{"formula": "B2AsSb", "sg": "R3m", "case": "at 8 GPa", "xc": "HSE06@PBE", "calculated band gap [eV]": 1.2}